Task: estimate the DFT-LDA result for SbSeCl (Pm) (remark: doubtful: it includes the strain energy of another functional's geometry).
Answer: energy relative to the P21/m ordering 151.9 meV atom⁻¹

Q: What does r2SCAN+D3(BJ) give for monoclinic Ag1 Au1 S1 (No. 15) (remark: doubtful: the cells may differ in a second way, such as a distortion that only some of them made, so their differences needn't come from the stated change)?
A: The energy relative to the P21/m ordering is 6.873 meV atom⁻¹.

Task: estimate the r2SCAN+D3(BJ) result for monoclinic Ag1 C1 N1 O1 (No. 6) (Pm atomic arrangement with 100% mixed pairs).
Answer: energy relative to the P21/m ordering 56.53 meV atom⁻¹

Q: What does HSE06 hybrid DFT give for triclinic As1 Sb1 Te3 (No. 1) (remark: doubtful: it includes the strain energy of another functional's geometry)?
A: The energy relative to the P21/m ordering is -12.04 meV atom⁻¹.

Task: estimate the HSE06 hybrid DFT result for CdSnSTe (P1) (remark: doubtful: it includes the strain energy of another functional's geometry).
Answer: energy relative to the P21/m ordering -16.00 meV atom⁻¹